Crystal	Space group	Case	Functional	Remark	Energy of formation [eV]
B4PAs2Sb	No. 8	neutral boron vacancy (next to 1 As, 2 P and 1 Sb), 48-atom supercell, elemental reference states	LDA	doubtful: it includes the strain energy of another functional's geometry	2.2
SrHfIr2Al	No. 119	neutral strontium vacancy, 25-atom supercell, elemental reference states	HSE06	doubtful: it includes the strain energy of another functional's geometry	3.3
Y4AuAg3	P4/mmm	neutral Y-on-Au antisite, 32-atom cell, from the pure elements	mBEEF	doubtful: it includes the strain energy of another functional's geometry	3.7
potassium neodymium double tungstate	No. 12	neutral tungsten vacancy (4-fold site), 24-atom supercell, elemental reference states	TM	doubtful: it includes the strain energy of another functional's geometry	12.0
Cs2K2HgAs2	R-3m	neutral K vacancy, 28-atom cell, from the pure elements	r²SCAN	-	1.8
Ti2CrIr	P4/mmm	neutral Ti-on-Ir antisite, 32-atom cell, from the pure elements	PET-OMat-S (machine-learned potential)	-	2.6
BaCuBi	No. 187	neutral bismuth vacancy, 24-atom supercell, elemental reference states	PBEsol	-	3.2
Zr4GaPN2	No. 187	neutral antisite gallium on the nitrogen sublattice, 32-atom supercell, elemental reference states	PET-OMAD-S (machine-learned potential)	-	5.4
Ga5Al2As6Sb	Cm	neutral Ga-on-Al antisite (next to 4 As), 42-atom cell, from the pure elements	r2SCAN+D3(BJ)-ATM+SOC	doubtful: it includes the strain energy of another functional's geometry	0.3
Sn3PtS6Se2	P3m1	neutral Pt-on-S antisite (site 2 of 6), 36-atom cell, from the pure elements	HSE06+D3(BJ)	doubtful: it includes the strain energy of another functional's geometry	1.5
ScSeCl	-	neutral scandium vacancy in a sheet, 36-atom supercell, elemental reference states	r²SCAN	-	7.9
HfPtGe	No. 62	neutral antisite germanium on the platinum sublattice, 24-atom supercell, elemental reference states	PBEsol	-	2.7
Ge11Si	No. 6	neutral silicon vacancy, Si-rich environment, 48 atoms per supercell	HSE06	doubtful: it includes the strain energy of another functional's geometry	3.3
Hf3Zr2S9Se	P3m1	neutral S vacancy (site 8 of 9), 45-atom cell, from the pure elements	SevenNet-l3i5 (machine-learned potential)	doubtful: it includes the strain energy of another functional's geometry	3.1
Zr3NbS8	No. 166	neutral sulfur vacancy (next to 1 Nb and 2 Zr), 24-atom supercell, elemental reference states	r2SCAN+rVV10	doubtful: it includes the strain energy of another functional's geometry	3.6
ordered Ga0.375Al0.625P0.125As0.875	No. 6	neutral native gallium interstitial, 32-atom supercell, elemental reference states	PET-MAD-S 1.6 (machine-learned potential)	-	2.6
ordered Cd0.25Hg0.25Zn0.5Te	No. 38	neutral copper interstitial, 32-atom supercell, elemental reference states	PBEsol	-	1.8
Ca2TiIr3	No. 194	neutral titanium vacancy, 36-atom supercell, elemental reference states	HSE06	doubtful: it includes the strain energy of another functional's geometry	3.5
Ga7As4Sb3	No. 8	neutral antimony vacancy (site 3 of 3), 28-atom supercell, elemental reference states	r2SCAN-L	doubtful: it includes the strain energy of another functional's geometry	2.8
ordered ZrW0.5Mo0.5C2	No. 10	neutral antisite zirconium on the molybdenum sublattice, 32-atom supercell, elemental reference states	r2SCAN+D3(BJ)	-	-1.8
Mg2ScAu4Al	R-3m	neutral Au-on-Al antisite, 32-atom cell, from the pure elements	PET-MAD-S 1.6 (machine-learned potential)	-	0.3
Zr3Pt2PdZn3	P31m	neutral N interstitial, 27-atom cell, from the pure elements	PET-OMAD-S (machine-learned potential)	-	-0.5
Cs2TiBr5I	I4mm	neutral Ti vacancy, 36-atom cell, from the pure elements	GAM	-	4.9
Ta2VRu5	No. 55	neutral vanadium vacancy, 32-atom supercell, elemental reference states	LDA	doubtful: it includes the strain energy of another functional's geometry	3.8
Ga2Al5As7	R3m	neutral Al-on-Ga antisite (site 1 of 2), 42-atom cell, from the pure elements	r²SCAN	-	-0.3
KNa2Au3As2	No. 166	neutral potassium vacancy, 32-atom supercell, elemental reference states	r²SCAN	-	2.0
Ti2As	No. 157	neutral arsenic vacancy (site 2 of 2), As-rich environment, 54 atoms per supercell	PBEsol	-	3.3
Y6FeIn2	No. 189	neutral indium vacancy, 27-atom supercell, elemental reference states	MACE-MPA-0 (machine-learned potential)	-	2.1
YScAgCu	No. 99	neutral scandium vacancy, 32-atom supercell, elemental reference states	r2SCAN+SOC	doubtful: it includes the strain energy of another functional's geometry	1.4
AuAsO3	No. 12	neutral oxygen vacancy (2-fold site), 30-atom supercell, elemental reference states	HSE06	doubtful: it includes the strain energy of another functional's geometry	3.2
Zn2SnSe4	No. 121	neutral tin vacancy, 35-atom supercell, elemental reference states	MACE-MPA-0 (machine-learned potential)	-	2.2
Ga5AlN3P3	No. 8	neutral phosphorus vacancy (site 1 of 3), 36-atom supercell, elemental reference states	HSE06	doubtful: it includes the strain energy of another functional's geometry	2.8